According to vdW-DF3-opt1, CaSn2Pb2S5 (Imm2, No. 44) (remark: doubtful: it includes the strain energy of another functional's geometry) has an alloy formation enthalpy from the Immm parent compounds CaPb4S5 and CaSn4S5 of 2.666 meV atom⁻¹.